DFT (r2SCAN) predicts that Al₂GaInS₆ in R3 has a volume of 18.6 Å³/atom. vdW-DF-C09 predicts that Al₃Cu₂Pt₃ in P4mm has a density of states within about 0.4 eV of the Fermi level of 0.374 states/eV per atom. HSE06+D3 gives a freestanding sheet of Hf₅S₅Se₃Te₂ in Cm (1L nanosheet) a theoretical band gap of 0.74 eV. GAM predicts that the point defect V(F) (q = 0) in IrK₂F₆ in P3̄m1 (cell size N_atoms = 27) has a net spin moment of the cell of 2 μB and a largest spin moment on one atom of 0.601 μB. DFT-PBEsol predicts that the point defect Bi(Se) (next to 1 Ba, 3 Sn and 2 Sr) in Sn₂SrBaSe₄ in P2/m (1 out of 16) has a theoretical widest gap near the Fermi level of 0.563 eV and a theoretical gap between filled and empty levels of 0.000 eV. hybrid DFT (HSE06) predicts that the point defect Hf(Al) (q = 0) (13-fold site) in Al₅Rh₂Hf in I4/mmm (cell size N_atoms = 40) has a density of states within about 0.4 eV of the Fermi level of 0.311 states/eV per atom. BEEF-vdW gives rhombohedral CuLaO₃ a density of states within about 0.4 eV of the Fermi level of 0.258 states/eV per atom. CAM-B3LYP gives Na₂Sb₂Se₃S in Pm a theoretical band gap of 3.71 eV. hybrid DFT (HSE06) gives a (110)-oriented AlIr₂Mo surface in P4/mmm (6.0 Å slab) a theoretical band gap of 0.00 eV. DFT (LDA) gives a (100)-oriented Al₃Co surface in P4₂/mnm (9.3 Å slab) (remark: doubtful: it includes the strain energy of another functional's geometry) a surface energy of 2.18 J/m2. DFT-PBEsol gives AlIrRuZr in F4̄3m a volume of 15.3 Å³/atom. GAM predicts that Mg2WPd9 in P4/mmm has a density of states within about 0.4 eV of the Fermi level of 0.655 states/eV per atom. DFT-PBEsol predicts that a neutral Al-on-Y antisite in YCu3Al2 in Cmcm (24-atom cell, from the pure elements) has a formation energy of 1.64 eV. TM predicts that the point defect Bi(Si) (next to 6 Ti) in Ti₅WC₄Si₂ in P3m1 (1 out of 8) (remark: doubtful: it includes the strain energy of another functional's geometry) has a substitution energy of 1.35 eV. DFT (r2SCAN) predicts that HfNi4Si2 in P42/mnm has a density of states within about 0.4 eV of the Fermi level of 0.716 states/eV per atom. hybrid DFT (HSE06) gives a (112̄0)-oriented LuNaPo₂ surface in R3̄m (4.4 Å slab) a mean distance to the nearest neighbour of 3.030 Å, a distance between the film's outermost nuclei of 2.950 Å and a shortest distance between two atoms of 2.981 Å. DFT-PBEsol predicts that BaSr3Pt4Te4 in C2/m has a transverse speed of sound in a polycrystal of 1.764 km/s and an elastic Debye temperature of 197.6 K. DFT (r2SCAN) predicts that a (010)-oriented B₄P₂AsSb surface in Cm (6.7 Å slab) has a surface energy of 1.50 J/m2. PBEsol+DMFT gives a freestanding sheet of Mn₂CdBr₆ in C2/m (1L nanosheet) a theoretical band gap of 3.48 eV. DFT (r2SCAN) predicts that Ga₂Co₄Mn₂C in I4/mmm (remark: doubtful: it relaxed to a cell whose proportions differ from the given one's by over 8%) has a lowest optical phonon at the zone centre (negative if imaginary) of 99.30 cm⁻¹. optB86b-vdW predicts that Ta3NbRu2 in Amm2 has an energy of mixing from Ta2Ru and Nb2Ru in the I4/mmm structure of -1.581 meV/atom. DFT-PBEsol gives majindeite (Mo₃Mg₂O₈) (remark: doubtful: a label or description may not fit the structure that was computed) a density of states within about 0.4 eV of the Fermi level of 0.076 states/eV per atom. SevenNet-l3i5 (machine-learned potential) gives MgPtIn in F-43m a longitudinal speed of sound in a polycrystal of 3.375 km/s, a transverse speed of sound in a polycrystal of 1.247 km/s and an elastic Debye temperature of 151.2 K. TASK predicts that Mn2NiPtS4O16 in C2/m has a largest spin moment on one atom of 4.702 μB.